Computed values

| Compound | Case | Functional | Remark | Result |
|---|---|---|---|---|
| free-standing (001) slab of polar orthorhombic (Pca21) ZrO2 with 6 cation layers | c as the polar axis, biaxial strain of +1.5%, OH⁻/H⁺ adsorbed on the positive/negative polar surfaces, 1 each per 27 Å² | r²SCAN on r²SCAN+rVV10 geometries | not checked against measurements; rough, as the bare film leaves this phase | energy change from the bare film (per pair of charges put on the faces, taking up H2O, negative if favorable) -0.811 eV |
| freestanding (112)-oriented tetragonal HfO2 (P42/nmc) thin film with a thickness of 8 cation layers | indices referred to a 3.6 × 3.6 × 5.2 Å cell, 1 × (2 N substituting for 3 O) per 36 Å² surface cell on each side | r²SCAN+rVV10 | not checked against measurements; the bare film is only metastable; it may have no barrier to the lower form; only metastable | energy change from the bare film (per 3 O replaced by 2 N, taking up NH3 and giving off H2O, negative if favorable) 4.335 eV; change in ionisation energy from the bare film (from the bulk band edge, mean of both faces) 0.06 eV |